CoNi<sub>7</sub>Si<sub>8</sub> (20-1) (space group P-1, no. 2), without spin polarization by GGA-PBEsol → work function φ 4.99 eV
Li<sub>12</sub>Ag<sub>6</sub>In (3-2-12) (space group R-3, no. 148) by r²SCAN → surface formation energy 0.70 J/m^2